Computed values

Task: estimate the DFT-r2SCAN result for AgHg$_{2}$GaTe$_{4}$ in I$\bar{4}$2m, No. 121.
Answer: lattice parameter along the a axis 6.462 Å, lattice parameter c 12.66 Å, density 6.843 g/cc and mean nearest-neighbor separation 2.714 Å

Task: estimate the DFT-PBEsol result for BaSrZn$_{2}$Ge$_{2}$ in P$\bar{3}$m1, No. 164.
Answer: Voigt-Reuss-Hill Poisson ratio ν$_{VRH}$ 0.214, v$_{L}$ (polycrystal) 4.137 km s⁻¹, S-wave velocity of the polycrystalline material 2.496 km s⁻¹ and elastic-constant Debye temperature T$_{D}$ 280.4 K

Task: estimate the r2SCAN+D3(BJ) result for beta-lutetium disilicate (remark: doubtful: it includes the strain energy of another functional's geometry).
Answer: E$_{form}$ -3.52 eV per atom

Task: estimate the rVV10 result for CaZnAsCl in R$\bar{3}$m, No. 166.
Answer: lowest zone-centre optic mode frequency (negative when imaginary) 37.30 cm⁻¹